r2SCAN+U+rVV10 shifted to the HSE06 gap gives Rb2CoBr4 (Pnma) a refractive index in the long-wavelength limit of 1.71, an ε_∞ of 2.93, a 589 nm refractive index of 1.74, a long-wavelength Δn of 0.019, a Δn at 589 nm of 0.020 and an Abbe no. of 31.
r2SCAN+rVV10 shifted to the HSE06 gap gives BiSbF8 (P2_1/m) a refractive index in the long-wavelength limit of 1.60, an ε_∞ of 2.56, a 589 nm refractive index of 1.62, a long-wavelength Δn of 0.032, a Δn at 589 nm of 0.033 and an Abbe no. of 49.
r2SCAN shifted to the HSE06 gap gives PrCdSbO (P4/nmm) a refractive index in the long-wavelength limit of 3.25, an ε_∞ of 10.6, a 589 nm refractive index of 4.06, a long-wavelength Δn of 0.008, a Δn at 589 nm of 0.364 and a direct optical absorption onset E_onset at 1 μm⁻¹ of 2.08 eV.
r2SCAN+rVV10 shifted to the HSE06 gap predicts that CsCaBi (P4/nmm) has a refractive index in the long-wavelength limit of 2.61, an ε_∞ of 6.82, a 589 nm refractive index of 3.31, a long-wavelength Δn of 0.005, a Δn at 589 nm of 0.121 and a direct optical absorption onset E_onset at 1 μm⁻¹ of 1.85 eV.